Simulation summary

HSE06 hybrid DFT predicts that a (11-20)-oriented surface of CHfZr [P3m1] (8.2 Å film) has a work function of 3.16 eV.

DFT-LDA predicts that a (10-10)-oriented surface of PbYbZn [P63mc] (12.2 Å film) has a work function of 4.40 eV.

HSE06 hybrid DFT predicts that a (110) film of AuCa3Pd2 (about 7 Å thick) has a work function of 3.13 eV.

DFT (PBEsol) predicts that a (10-10)-oriented surface of Al3PtTi2 [P63/mmc] (4.5 Å film) has a work function of 4.10 eV.